DFT results

formula, system, functional, "Br-H distance (broken bond, in the product) [Å]", "Br-H Mayer bond order (broken bond, in the product)", Ru-Br distance (new bond in the product) [Å], Ru-Br Mayer bond order (new bond in the product), Ru-H distance (new bond in the product) [Å], Ru-H Mayer bond order (new bond in the product)
gas-phase oxidative addition Ru(PhEt) + HBr → RuH(PhEt)Br, PhEt: ethylbenzene, ωB97X-D3(BJ), 2.82, 0.02, 2.41, 0.89, 1.60, 0.92